cation–anion codoped Pca2₁ ZrO2 (Sc on 3.12% of cation sites, Cl on 1.56% of anion sites), stress-free, one quasi-random Zr31ScO63Cl cell / r2SCAN+rVV10 / effective coordination number (ECN) of Cl: 3.0 / average bond length of Cl: 2.444 angstrom